Simulation summary

crystal & theory & remark & thermochemical threshold energy at 0 K [eV] \\
\hline
gas-phase dissociative ionization e⁻ + InH3(OMe2) → InH3 + Me2O⁺ + 2 e⁻ & B2GP-PLYP-D3(BJ)//ωB97X-D3(BJ) & not checked against measurements & 10.43 \\